trigonal Ca1 Hf1 N2 O8 [P$\bar{3}$]; HSE; calculated band gap 5.54 eV